formula; space group; case; functional; result
As2Fe2Sr; -; thin (101)-oriented layer, about 8 Å thick, with Bi for the outermost As; DFT (LDA); net spin moment 0.75 μ_B/atom
Ni2Sc2Sn(100) surface; P4/mbm, #127; 7.1 Å film; DFT (PBE); "⟨dNN⟩ 2.581 Å; film thickness (nucleus to nucleus) 5.600 Å; shortest nearest-neighbor distance 2.488 Å"
AlGaNP; Pmm2, #25; silicon substituting for phosphorus, 1 in 8; DFT (PBE); substitution energy 2.29 eV
CoNiPd(11-20) surface; P3m1, #156; 3.9 Å film; DFT (PBE); calculated band gap 0.00 eV